Computed values

Q: What does DFT (PBEsol) give for tetragonal ordered HgSe$_{0.5}$Te$_{0.5}$ (space group P4/mmm, no. 123)?
A: The E$_f$ is -0.06 eV per atom.

Q: What does PET-OMAD-S (machine-learned potential) give for Sc2CuSiN4 (space group No. 187)?
A: The E$_f$ is -0.84 eV per atom.

Q: What does RPBE give for monoclinic MoCrSi$_2$ (space group P2$_1$, no. 4)?
A: The E$_f$ is -0.26 eV per atom.

Task: estimate the DFT (PBEsol) result for monoclinic PtIrGeSi (space group Pm, no. 6).
Answer: E$_f$ -0.62 eV per atom

Task: estimate the PET-OMat-S (machine-learned potential) result for CdTe (cadmium telluride) (remark: doubtful: it includes the strain energy of another functional's geometry).
Answer: E$_f$ -0.45 eV per atom
Experiment gives it a formation enthalpy of -22.1 kcal/mol (zincblende).

Q: What does PET-OMat-S (machine-learned potential) give for monoclinic ordered Ga$_{2.5}$Al$_{0.5}$N$_2$P (space group Cm, no. 8)?
A: The E$_f$ is -0.41 eV per atom.

Task: estimate the DFT (PBEsol) result for orthorhombic PtCdIn$_8$ (space group C222, no. 21).
Answer: E$_f$ -0.10 eV per atom

Task: estimate the DFT (PBEsol) result for tetragonal RuFe$_2$Pd (space group P4/mmm, no. 123) (remark: not the ground state).
Answer: E$_f$ 0.19 eV per atom

Task: estimate the PET-OMAD-S (machine-learned potential) result for B2 LaMg.
Answer: E$_f$ -0.14 eV per atom
In the lab, it shows a formation enthalpy of -24.3 kJ/mol (298 K).

Q: What does DFT (PBE) give for In4Ga3As7 (space group R3m) (R3m order with 14% unlike pairs)?
A: The E$_f$ is -0.26 eV per atom.

Task: estimate the PBE+D3(BJ) result for hexagonal ordered AlSe$_{0.75}$S$_{0.25}$ (space group P$\bar{6}$m2, no. 187).
Answer: E$_f$ -0.71 eV per atom

Task: estimate the SevenNet-0 (machine-learned potential) result for CaZrIn3Sn3 (space group P4mm).
Answer: E$_f$ -0.30 eV per atom